Simulation summary

According to r²SCAN, Ca6O5F (C2/m, #12) has a density of states within about 0.4 eV of the Fermi level of 0.182 states/eV per atom.

As measured, MoB (α, I41/amd) has a Young's modulus of 345 GPa (298 K). According to HSE, MoB (Pnma, #62) has a density of states within about 0.4 eV of the Fermi level of 0.386 states/eV per atom, a shear modulus (Hill average) of 149.8 GPa, a Young's modulus (Hill average) of 391.6 GPa, a Poisson's ratio (Hill average) of 0.307, a longitudinal speed of sound in a polycrystal of 7.863 km/s and a transverse speed of sound in a polycrystal of 4.149 km/s.

At the GGA-PBEsol level, Ag substituting for Ru in Ba3ZrRu2O9 (P63/mmc) (1 in 4) shows a density of states within about 0.4 eV of the Fermi level of 0.489 states/eV per atom.

At the MVS level, a neutral As-on-In antisite (site 1 of 4) in In4GaAsSb4 (R3m) (30-atom cell) shows a density of states within about 0.4 eV of the Fermi level of 0.081 states/eV per atom.

According to r2SCAN+rVV10, Zr4CoNi (I422, #97) has a density of states within about 0.4 eV of the Fermi level of 1.121 states/eV per atom.

According to N12, a neutral In antisite on the La site in La3Rh2CuIn3 (P31m, #157) (supercell of 27 atoms) has a density of states within about 0.4 eV of the Fermi level of 0.651 states/eV per atom.

According to rev-vdW-DF2, W substituting for Ta in TaNbCAs (P63mc) (1 in 8) has a density of states within about 0.4 eV of the Fermi level of 0.356 states/eV per atom.

According to DFT-LDA, a Ga atom occupying an Al lattice site (next to 6 Al, 2 Cu and 6 Ni) in CoNi3Cu2Al6 (Amm2, #38) (substituted fraction x = 1/12) has a density of states within about 0.4 eV of the Fermi level of 0.394 states/eV per atom.

According to GGA-PBEsol, a neutral O interstitial in CaMgNiGe2 (I-4m2) (25-atom cell) has a density of states within about 0.4 eV of the Fermi level of 0.442 states/eV per atom.

At the HSE12s level, FeRh2Co (I-4m2) shows a density of states within about 0.4 eV of the Fermi level of 0.490 states/eV per atom, a spin polarisation near the Fermi level of -49.60 % and a largest spin moment on one atom of 3.621 μB.

According to HSE, a neutral missing Ga atom (site 2 of 3) in La2PdNi3Ga4 (P-4m2, #115) (supercell of 30 atoms) has a density of states within about 0.4 eV of the Fermi level of 0.607 states/eV per atom.

According to r2SCAN+rVV10, a Sr atom occupying a Ca lattice site in CaNi3Si2 (P6/mmm, #191) (substituted fraction x = 1/6) has a density of states within about 0.4 eV of the Fermi level of 0.524 states/eV per atom.

At the r2SCAN-L level, NbFeP (Pnma, #62) shows a density of states within about 0.4 eV of the Fermi level of 0.483 states/eV per atom.

At the r²SCAN level, La4Ni3O8 (I4/mmm, #139) shows a density of states within about 0.4 eV of the Fermi level of 0.193 states/eV per atom, a spin polarisation near the Fermi level of -31.34 % and a largest spin moment on one atom of 0.740 μB.

According to HSE, a Fe atom occupying a Ni lattice site in PdCo2NiGe2 (P3m1, #156) (substituted fraction x = 1/6) has a density of states within about 0.4 eV of the Fermi level of 0.229 states/eV per atom, a spin polarisation near the Fermi level of -10.14 % and a largest spin moment on one atom of 2.458 μB.

According to PBEsol+D3(BJ), an Y atom occupying a U lattice site in U3As4 (I-43d, #220) (substituted fraction x = 1/12) has a density of states within about 0.4 eV of the Fermi level of 1.939 states/eV per atom, a spin polarisation near the Fermi level of 76.46 %, a net spin moment of the cell of 20.78 μB and a largest spin moment on one atom of 1.698 μB.

According to GGA-PBEsol, a neutral Nb-on-Mo antisite in TaNb6MoC4 (P3m1) (48-atom cell) has a density of states within about 0.4 eV of the Fermi level of 0.469 states/eV per atom.

At the r²SCAN level, a neutral missing La atom in LaRhSiN (P4/nmm, #129) (supercell of 32 atoms) shows a density of states within about 0.4 eV of the Fermi level of 0.322 states/eV per atom.

At the HSE level, a neutral missing Al atom in Y3Au2Al (P4/mmm, #123) (supercell of 24 atoms) shows a density of states within about 0.4 eV of the Fermi level of 0.532 states/eV per atom.

At the HSE level, a Pb atom occupying a Co lattice site in Ta2Co (I4/mcm, #140) (substituted fraction x = 1/8) shows a density of states within about 0.4 eV of the Fermi level of 0.573 states/eV per atom.

According to optB88-vdW, a Zn atom occupying a Ga lattice site (12-fold site) in LaRhGa5 (P4/mmm, #123) (substituted fraction x = 1/20) has a density of states within about 0.4 eV of the Fermi level of 0.330 states/eV per atom.

At the v2-sregTM level, MgHf12In3 (P4/mmm, #123) shows a density of states within about 0.4 eV of the Fermi level of 0.869 states/eV per atom.

According to v2-sregTM, NiAgAl3 (P3m1, #156) has a density of states within about 0.4 eV of the Fermi level of 0.223 states/eV per atom.

According to HSE, Zr2Sn (P4/nmm, #129) has a density of states within about 0.4 eV of the Fermi level of 0.643 states/eV per atom.